formula	case	theory	remark	ΔE_bulk of the parent phase relative to the m-phase (P21/c) [meV per cation]
Pca2_1 ZrO2 (001) slab in vacuum (6 cation layers)	polar axis ∥ c, NH3 coverage of 2 per 27 Å² cell on each face, face signs from as-cut P	r2SCAN+rVV10	not checked against measurements	34.8